Calculated properties

r2SCAN+rVV10 run on Gd2O2IBr (P4mm) finished: shortest Gd–O distance = 2.27 Å, shortest Gd–Br distance = 3.20 Å, shortest Gd–I distance = 3.35 Å
r2SCAN run on orthorhombic La3Cu3Al8 (Immm, #71) finished: shortest Cu–Al distance = 2.47 Å, shortest La–Al distance = 3.21 Å
r2SCAN run on orthorhombic TlCe2CuS4 (Cmcm, #63) finished: electron band mass = 1.30 m₀
r2SCAN run on V2CoIr5 (Pbam) finished: net magnetization = 0.00 μB per atom